Calculated properties

Formula & Symmetry & Theory & Result & experimental value \\
\hline
HgAu2S2 & P41 & r²SCAN+rVV10 & D$_{calc}$ 9.47 g/cm3; cohesive energy (E$_{coh}$) 2.99 eV atom⁻¹ & - \\
ZrCo3B2 & P6/mmm & DFT (PBE) & D$_{calc}$ 7.75 g/cm3; signed distance to the hull of all other phases (positive above) 11 meV/atom; cohesive energy (E$_{coh}$) 6.20 eV atom⁻¹; density of states at the Fermi level 0.57 per eV per atom & - \\
NaBF4 & F-43m & DFT (PBE) & D$_{calc}$ 1.99 g/cm3; cohesive energy (E$_{coh}$) 4.83 eV atom⁻¹ & NaBF4 (Cmcm): density 2.47 g/cm³ (293.15 K) \\
Rb2Au3 & R-3m & DFT (r2SCAN) & D$_{calc}$ 7.09 g/cm3; cohesive energy (E$_{coh}$) 2.61 eV atom⁻¹; density of states at the Fermi level 0.289 per eV per atom & - \\
Pb$_3$Bi$_2$Si$_3$O$_{12}$ & P2$_1$, no. 4 & DFT (r2SCAN) & D$_{calc}$ 7.29 g/cm3; signed distance to the hull of all other phases (positive above) 12 meV/atom; cohesive energy (E$_{coh}$) 5.16 eV atom⁻¹ & - \\
Ni$_3$PtO$_6$ & R3, no. 146 & DFT (r2SCAN) & D$_{calc}$ 8.00 g/cm3; signed distance to the hull of all other phases (positive above) 12 meV/atom; cohesive energy (E$_{coh}$) 4.63 eV atom⁻¹ & - \\
Na2BaVO4F & I4/mcm & DFT (r2SCAN) & D$_{calc}$ 4.10 g/cm3; signed distance to the hull of all other phases (positive above) 17 meV/atom; cohesive energy (E$_{coh}$) 5.19 eV atom⁻¹ & - \\
Sc2ZrCu2Si3 & Cmcm & DFT (PBE) & D$_{calc}$ 5.00 g/cm3; signed distance to the hull of all other phases (positive above) 50 meV/atom; cohesive energy (E$_{coh}$) 5.09 eV atom⁻¹; density of states at the Fermi level 0.79 per eV per atom & - \\
BiMnS$_2$I & R3m, no. 160 & r²SCAN+rVV10 & D$_{calc}$ 5.77 g/cm3; signed distance to the hull of all other phases (positive above) 91 meV/atom; cohesive energy (E$_{coh}$) 3.37 eV atom⁻¹ & - \\
BaSrThO$_4$ & Cmc2$_1$, no. 36 & DFT (r2SCAN) & D$_{calc}$ 6.79 g/cm3; signed distance to the hull of all other phases (positive above) 63 meV/atom; cohesive energy (E$_{coh}$) 6.40 eV atom⁻¹ & - \\
Mn$_2$FeH$_6$ & Fm$\bar{3}$m, no. 225 & DFT (r2SCAN) & D$_{calc}$ 4.65 g/cm3; signed distance to the hull of all other phases (positive above) -82 meV/atom; cohesive energy (E$_{coh}$) 2.90 eV atom⁻¹ & - \\
Mo4BeB3 & I4/mcm & DFT (PBE) & D$_{calc}$ 8.09 g/cm3; signed distance to the hull of all other phases (positive above) 91 meV/atom; cohesive energy (E$_{coh}$) 6.32 eV atom⁻¹; density of states at the Fermi level 0.57 per eV per atom & - \\
Ca2YF7 & I4/mmm & r²SCAN+rVV10 & D$_{calc}$ 4.18 g/cm3; signed distance to the hull of all other phases (positive above) 120 meV/atom; cohesive energy (E$_{coh}$) 5.75 eV atom⁻¹ & - \\
CoBeSi & I4mm, no. 107 & DFT (r2SCAN) & D$_{calc}$ 5.47 g/cm3; signed distance to the hull of all other phases (positive above) 25 meV/atom; cohesive energy (E$_{coh}$) 4.72 eV atom⁻¹; density of states at the Fermi level 0.67 per eV per atom & - \\
NaZr2(AsO4)3 & R-3c & DFT (r2SCAN) & D$_{calc}$ 3.66 g/cm3; signed distance to the hull of all other phases (positive above) -33 meV/atom; cohesive energy (E$_{coh}$) 5.33 eV atom⁻¹ & - \\
TlIrS$_2$ & R$\bar{3}$m, no. 166 & r²SCAN+rVV10 & D$_{calc}$ 9.49 g/cm3; signed distance to the hull of all other phases (positive above) 38 meV/atom; cohesive energy (E$_{coh}$) 4.47 eV atom⁻¹ & - \\
LiFe$_2$O$_3$ & P$\bar{1}$, no. 2 & r²SCAN+U & D$_{calc}$ 4.85 g/cm3; signed distance to the hull of all other phases (positive above) 18 meV/atom & - \\
thallium chloride (TlCl) & P2$_1$3, no. 198 & r²SCAN+rVV10 & D$_{calc}$ 6.68 g/cm3; signed distance to the hull of all other phases (positive above) 35 meV/atom; cohesive energy (E$_{coh}$) 3.01 eV atom⁻¹ & TlCl (Pm-3m): density 7 g/cm³ (288 to 298 K), cohesive energy 121.7 kcal/mol \\
SrPdSi & P2$_1$3, no. 198 & DFT (r2SCAN) & D$_{calc}$ 5.30 g/cm3; cohesive energy (E$_{coh}$) 4.33 eV atom⁻¹; density of states at the Fermi level 0.20 per eV per atom & - \\
RaAg$_2$SiSe$_4$ & I222, no. 23 & r²SCAN+rVV10 & D$_{calc}$ 6.11 g/cm3; signed distance to the hull of all other phases (positive above) -11 meV/atom; cohesive energy (E$_{coh}$) 3.85 eV atom⁻¹ & - \\
ordered Ba$_2$Cd$_{0.5}$Zn$_{0.5}$P$_2$ & P2$_1$, no. 4 & r²SCAN+rVV10 & D$_{calc}$ 4.81 g/cm3; signed distance to the hull of all other phases (positive above) 25 meV/atom; cohesive energy (E$_{coh}$) 3.69 eV atom⁻¹ & - \\
NaNbSi$_2$O$_6$ & C2/c, no. 15 & DFT (r2SCAN) & D$_{calc}$ 4.04 g/cm3; signed distance to the hull of all other phases (positive above) 46 meV/atom; cohesive energy (E$_{coh}$) 6.14 eV atom⁻¹ & - \\
CsRbCa2H6 & Fm-3m & DFT (PBE) & D$_{calc}$ 2.63 g/cm3; signed distance to the hull of all other phases (positive above) 16 meV/atom; cohesive energy (E$_{coh}$) 2.28 eV atom⁻¹ & - \\
Ba$_7$Mn$_{16}$P$_{16}$ & C2/m, no. 12 & DFT (r2SCAN) & D$_{calc}$ 4.59 g/cm3; signed distance to the hull of all other phases (positive above) 21 meV/atom; cohesive energy (E$_{coh}$) 4.06 eV atom⁻¹; density of states at the Fermi level 0.35 per eV per atom & - \\